Calculated properties

Compound; Method; Ni-H bond length in the transition state (breaking bond) [angstrom]; Absolute value of the transition-state imaginary frequency, frozen slab [1/cm]; net adsorbate charge at the transition state from Bader analysis [e]; Zero-point energy correction to the forward activation energy [eV]
NiHCl(a) → NiCl(a) + H(a) on NiAl(110)-Al/Ni; rev-vdW-DF2; 2.29; 392; -1.37; -0.06